| Formula | System | Theory | Remark | ΔE<sub>a</sub> vs Ta self-diffusion, vacancy hop (barrier difference − binding) [eV] |
|---|---|---|---|---|
| Au on Ta's site in amorphous Ir45Ta55 | mean over sites | PBEsol on r²SCAN geometries | the same calculation in r2SCAN missed its lab check; a learned potential made the glass; only 1 site gave a value; sites were chosen for an easy hop of the host's atom | -0.56 |
| La atom occupying an Ta site in amorphous TaB<sub>2</sub> | averaged over the different sites | RPBE on r²SCAN geometries | not checked against measurements; a learned potential made the glass; other atoms move most in some hops; some hops differ from the host atom's; only 2 sites gave a value; sites were chosen for an easy hop of the host's atom | -1.72 |
| Rh atom occupying an Ta site in amorphous Ta<sub>50</sub>N<sub>32</sub>O<sub>18</sub> | averaged over the different sites | DFT-r2SCAN | not checked against measurements; a learned potential made the glass; only 1 site gave a value; sites were chosen for an easy hop of the host's atom | 0.59 |